Simulation summary

Crystal & Symmetry & System & Theory & Result \\
\hline
SnGe3Pb6 & I-4m2 & - & optB86b-vdW & near-Fermi-level density of states (DOS, window half-width ≈ 0.2 eV) 0.234 states/eV per atom \\
VMoNbC3 & Imm2 & - & r2SCAN & near-Fermi-level density of states (DOS, window half-width ≈ 0.2 eV) 0.525 states/eV per atom; ħω_p (directional average) 5.833 eV; ρ_0λ averaged over transport directions 7.529 10⁻¹⁶ Ω m² \\
InZr₆Si & Pm3̄ & - & WC & near-Fermi-level density of states (DOS, window half-width ≈ 0.2 eV) 1.336 states/eV per atom \\
RuPt & P4/nmm & - & PBEsol & near-Fermi-level density of states (DOS, window half-width ≈ 0.2 eV) 0.855 states/eV per atom; Fermi velocity averaged over the Fermi surface 5.375 10⁵ m/s \\
Au₂BaP₄ & I4/mmm & - & r2SCAN & near-Fermi-level density of states (DOS, window half-width ≈ 0.2 eV) 0.347 states/eV per atom \\
ordered InAs₀.₄Sb₀.₆ & R3m & - & HSE06 & near-Fermi-level density of states (DOS, window half-width ≈ 0.2 eV) 0.026 states/eV per atom \\
V₂TaC & Cmcm & - & LAK & near-Fermi-level density of states (DOS, window half-width ≈ 0.2 eV) 0.357 states/eV per atom \\
La5In & P4/mmm & - & r2SCAN & near-Fermi-level density of states (DOS, window half-width ≈ 0.2 eV) 1.391 states/eV per atom; G_Hill 12.36 GPa; VRH-averaged elastic modulus E 32.05 GPa; elastic tensor component C11 43.35 GPa; elastic tensor component C12 11.78 GPa; elastic tensor component C13 24.08 GPa \\
IrGe2 & P6/mmm & - & rVV10 & near-Fermi-level density of states (DOS, window half-width ≈ 0.2 eV) 0.842 states/eV per atom \\
Cu₂AgAl & P4mm & - & WC & near-Fermi-level density of states (DOS, window half-width ≈ 0.2 eV) 0.266 states/eV per atom; Fermi velocity averaged over the Fermi surface 10.99 10⁵ m/s \\
HfZrMoAu & P4mm & - & HSE06 & near-Fermi-level density of states (DOS, window half-width ≈ 0.2 eV) 0.584 states/eV per atom; Fermi velocity averaged over the Fermi surface 5.056 10⁵ m/s \\
Pd₂ZrSr & P4/mmm & (001) plane strained biaxially by -1.5% & PBEsol+SOC & near-Fermi-level density of states (DOS, window half-width ≈ 0.2 eV) 0.675 states/eV per atom; Fermi velocity averaged over the Fermi surface 3.956 10⁵ m/s \\
In₃N₂ & R3̄m & - & vdW-DF3-opt1 & near-Fermi-level density of states (DOS, window half-width ≈ 0.2 eV) 0.149 states/eV per atom \\
ScYSi & I4/mmm & - & TM & near-Fermi-level density of states (DOS, window half-width ≈ 0.2 eV) 1.203 states/eV per atom \\
Sn₈AgIn & C222 & lattice fixed to that of AgAuSn₈ & r2SCAN & near-Fermi-level density of states (DOS, window half-width ≈ 0.2 eV) 0.446 states/eV per atom \\
Au₃Mo & P6₃/mmc & - & TPSS & near-Fermi-level density of states (DOS, window half-width ≈ 0.2 eV) 1.000 states/eV per atom \\